CoFeCrGe [Imm2], (101)-oriented surface, terminated by a half-occupied layer of Fe, with Ge beneath; r2SCAN meta-GGA; work function: 3.93 eV
hcp Co [P63/mmc], (0001) surface, ending in Co over Co; r2SCAN meta-GGA; tensile surface stress averaged over directions: 1.9 N/m